Calculated properties

## Au2CaSiSe2Te2 in C2
HISS+SOC results
remark: doubtful: the cell's symmetry or starting geometry may have kept it from a lower structure
calculated band gap: 0.96 eV

## hexagonal-diamond Ge in P63/mmc, +2.4% isotropic strain within the (11-20) plane
r²SCAN results
strain energy: 13.29 meV atom⁻¹
⟨σ∥⟩ (tension positive): 3.741 GPa

## K2NaVO8 in I-42m
GGA-PBEsol results
remark: doubtful
average ε∞: 3.034
long-wavelength index of refraction (isotropic average): 1.742

## Ge3Si2C in Imm2
r²SCAN results
calculated band gap: 0.00 eV

## ordered Hf0.5Ti0.5TaN in Pm
r²SCAN results
mean distance between the tantalum site and the 3 closest atoms: 2.169 Å

## Sr2Pd3Ge in R-3m
r²SCAN results
lowest Γ-point phonon frequency excluding acoustic modes (imaginary reported as negative): 78.81 cm⁻¹

## Li3PTe4 in I-42m
r²SCAN results
cell volume per atom: 29.8 Å³/atom

## SrCu2SiS4 in I-42m, +2.4% isotropic strain within the (001) plane
SevenNet-0 (machine-learned potential) results
remark: without LO-TO splitting
ω_max(Γ): 455 cm⁻¹

## MAX-phase Nb2GaC, +1.5% isotropic strain within the (0001) plane
GGA-PBEsol results
lowest Γ-point phonon frequency excluding acoustic modes (imaginary reported as negative): 83.74 cm⁻¹

## Si3Al5 in Cmmm
HISS+SOC results
cell volume per atom: 15.2 Å³/atom

## BaLaZn2Ge2 in P-3m1
SevenNet-l3i5 (machine-learned potential) results
K0: 49 GPa

## TaNi2Si2 in I4/mmm
WC results
remark: without LO-TO splitting
ω_max(Γ): 570 cm⁻¹

## Rb4TeHI in I4mm
GGA-PBEsol results
ΔHf: -0.94 eV atom⁻¹

## CrO2 in Fm-3m, keeping the WO2 lattice
HSE results
largest atomic spin magnetic moment: 2.341 Bohr magnetons

## KLa2NbO6 in C2/m, +2% isotropic strain within the (001) plane
PET-MAD-S 1.6 (machine-learned potential) results
cell volume per atom: 16.1 Å³/atom

## NbTa2Mo in F-43m
rSCAN results
DOS within ~0.2 eV of EF: 1.063 states/eV per atom
mean Fermi velocity ⟨vF⟩: 6.006 10⁵ m/s

## RbAu5 in P6/mmm
r²SCAN results
DOS within ~0.2 eV of EF: 0.214 states/eV per atom
ħω_p (directional average): 5.130 eV
intraband plasma energy for polarisation parallel to the basal plane: 4.558 eV
Drude plasma frequency for light polarized along c: 6.115 eV
ρ × λ (directional average): 19.20 10⁻¹⁶ Ω m²
in-plane ρ0 × λ (⊥ c): 23.03 10⁻¹⁶ Ω m²

## zinc-blende BeTe, +0.5% isotropic strain within the (111) plane
TM results
cell volume per atom: 22.2 Å³/atom

## MgScB4 in Pmmm, 1/1 superlattice
mBEEF results
ΔHf: -0.51 eV atom⁻¹

## Si3GeSn2 in I-4m2, +2% isotropic strain within the (001) plane
GGA-PBEsol results
strain energy: 6.500 meV atom⁻¹
⟨σ∥⟩ (tension positive): 2.036 GPa

## K2BeGeTe4 in I-4
PET-OMat-S (machine-learned potential) results
cell volume per atom: 35.0 Å³/atom

## CuGeBi in P3m1
GGA-PBEsol results
remark: doubtful
cell parameter along the c axis: 4.419 Å

## Ti3MoGa2 in P2/m
r²SCAN results
DOS within ~0.4 eV of EF: 0.506 states/eV per atom

## AuCl in I41/amd, +1.5% biaxial strain in the (001) plane
MACE-MPA-0 (machine-learned potential) results
strain energy: 0.690 meV atom⁻¹
⟨σ∥⟩ (tension positive): 0.252 GPa

## Rb2KAt3 in P-3m1
DFT-LDA results
remark: without LO-TO splitting
ω_max(Γ): 123 cm⁻¹

## MgLa2SiO6 in I4/m, -1.2% isotropic strain within the (001) plane
DD-r²SCANH+SOC results
calculated smallest direct gap: 5.857 eV

## Au2GeSe2Te in Imm2
r²SCAN results
DOS within ~0.2 eV of EF: 0.156 states/eV per atom

## AuInTe2 in P1, +1.6% biaxial strain in the (001) plane
DFT-LDA results
cell volume per atom: 29.2 Å³/atom

## SrHfO3 in R-3c
HSE results
remark: doubtful: it includes the strain energy of another functional's geometry
ΔHf: -3.45 eV atom⁻¹
measured: SrHfO3 (monoclinic): formation enthalpy = -1783.6 kJ/mol (298 K)

## La2ScZn in P4mm
vdW-DF results
ΔHf: -0.18 eV atom⁻¹

## BaPd2Cu3 in P6/mmm
PET-OMat-S (machine-learned potential) results
remark: without LO-TO splitting
ω_max(Γ): 211 cm⁻¹

## NaSrCdBi in F-43m
rev-vdW-DF2 results
ΔHf: -0.51 eV atom⁻¹